Simulation summary

formula; symmetry; case; method; remark; result
Mg3La3Ir2Au (10-10); P-62m, #189; 13.1 Å film; HSE; -; DOS within ~0.2 eV of E_F 0.478 states/eV per atom
Zr3W3N4 (100); C2, #5; 7.8 Å film; HSE12s; -; calculated E_g 0.00 eV
Ba2HfTe4; P2_1/m, #11; neutral Vac_Ba (site 2 of 2), 28-atom cell; TASK; -; "calculated width of the largest electronic gap close to E_F 2.610 eV; calculated ε(lowest unoccupied) − ε(highest occupied) 0.000 eV"
Sn2Ge6Se7Te; Pm; -; DFT-LDA; -; "calculated width of the largest electronic gap close to E_F 0.685 eV; calculated ε(lowest unoccupied) − ε(highest occupied) 0.685 eV"
BaAuSn3 (100); I4mm, #107; 5.0 Å film; GGA-PBEsol; -; specific surface energy 0.56 J/m^2
YAsO (100); Imm2, #44; 5.9 Å film; r²SCAN; doubtful: the cell's symmetry or starting geometry may have kept it from a lower structure; vacuum work function 3.85 eV
RhAl5; I4/mcm, #140; Ge_Al (2-fold site), 1 in 20; r²SCAN; -; "a-axis length 6.402 Å; cell length c 9.656 Å; mean dopant–neighbour distance over the 2 closest atoms 2.409 Å; relative change in volume per atom 0.295 %"
Fe3NiGa12; Amm2, #38; -; r²SCAN; -; total magnetic moment per atom 0.12 μ_B/atom
MgHfPtPd (110); F-43m, #216; 9.1 Å film; GGA-PBEsol; -; vacuum work function 4.13 eV
TiMoN (110); I4_1md, #109; 7.4 Å film; DFT-LDA; -; vacuum work function 3.82 eV
HfPTe; Immm; -; HSEsol; -; calculated E_g 0.00 eV
BaNi2Al9; P6/mmm, #191; -; TM; -; DOS within ~0.4 eV of E_F 0.348 states/eV per atom
Pt4Ag; R-3m, #166; neutral Vac_Ag, 35-atom cell; HSE; -; DOS within ~0.4 eV of E_F 0.910 states/eV per atom
LaPdCuSn2; P2_1/m, #11; -; HSE; -; calculated E_g 0.00 eV
MnAl12; Im-3, #204; Sb_Mn, 1 in 4; r²SCAN; -; substitution energy 4.47 eV
Y2SbTe (11-20); R-3m, #166; 4.3 Å film; GGA-PBEsol; -; specific surface energy 0.90 J/m^2